HSE06 on r2SCAN geometries predicts that an O atom (bonded to 1 In and 3 Zn; 3.67 Å from the defect) at interstitial H (charge -1; as a hydroxyl; nearest metals Ga at 2.3 Å, Zn at 2.4 Å, Zn at 2.7 Å, Ga at 2.8 Å and In at 2.9 Å) in low-density non-crystalline InGaZnO<sub>4</sub> (mass density 5.53 g/cm³) (remark: such values missed their lab check; a learned potential made the glass; metals trap two of the electrons, and in HSE06 such forms are almost never as stable as charge +1) has a quadrupole coupling C_Q of ¹⁷O of -1.42 MHz.